Calculated properties

Si substituting for Al at the coincidence interface of RuAl(110) with Si-terminated 3C-SiC(111), substituting on the most compressed Al site, one solute atom per 1.64 nm², matched at 13:20 surface cells, rotated by 16.1°, SiC strained by 0.8% and -1.3%
functional: r2SCAN meta-GGA
remark: not checked against measurements; an idealized interface, with no sites tried inside the SiC; the host has moments that may be an artifact
segregation energy from a substitutional site in bulk RuAl (negative if bound): 0.02 eV

Cl on a Ru site at the Σ9 (221)[1-10] symmetric tilt grain boundary of CsCl-structured RuAl, one solute atom per 0.80 nm²
functional: r2SCAN meta-GGA
remark: not checked against measurements; the solute relaxes over 1 Å off that site
segregation energy from a substitutional site in bulk RuAl (negative if bound) (most stable site): -1.84 eV

sulfur on Ru sites in the RuAl(110) / Ti-terminated TiN(111) coincidence interface, substituting on the most open Ru site, one solute atom per 1.64 nm², matched at 13:21 surface cells, rotated by 11.3°, TiN strained by 1.7% and -1.2%
functional: r2SCAN meta-GGA
remark: not checked against measurements; an idealized interface, with no sites tried inside the TiN
segregation energy from a substitutional site in bulk RuAl (negative if bound): -1.36 eV

Cl-for-Al substitution at the coincidence-type interphase boundary between (110)-oriented RuAl and (0001)-oriented Ti, substituting on the most compressed Al site, one solute atom per 1.26 nm², matched at 10:18 surface cells, rotated by 5.3°, Ti strained by -2.2% and -4.2%
functional: r2SCAN meta-GGA
remark: not checked against measurements; an idealized interface, with no sites tried inside the Ti
segregation energy from a substitutional site in bulk RuAl (negative if bound): -0.21 eV

S substituting for Ru at the metastable form of the coincidence interface of RuAl(110) with O-terminated α-quartz SiO2(0001), substituting for Ru 0.6 Å from the interface plane, one solute atom per 1.26 nm², matched at 10:6 surface cells, rotated by 0°, SiO2 strained by 1.1% and -1%
functional: r2SCAN meta-GGA
remark: not checked against measurements; an idealized interface, with no sites tried inside the SiO2; the partner has distorted; the clean interface may be only metastable; a lower, rearranged form isn't counted; the host has moments that may be an artifact; the interface was relaxed in a higher electronic state
segregation energy from a substitutional site in bulk RuAl (negative if bound): -3.55 eV

chlorine on Al sites in the RuAl(110) / Ta-terminated WC-type TaN(0001) coincidence interface, substituting for Al 3.4 Å from the interface plane, one solute atom per 1.51 nm², matched at 6:10 surface cells, rotated by 24.7°, TaN strained by 1.6% and -0.5%
functional: r2SCAN meta-GGA
remark: not checked against measurements; an idealized interface, with no sites tried inside the TaN
segregation energy from a substitutional site in bulk RuAl (negative if bound): -0.27 eV